* VO(OH)2 [Amm2]: r2SCAN+D4 theoretical band gap 1.21 eV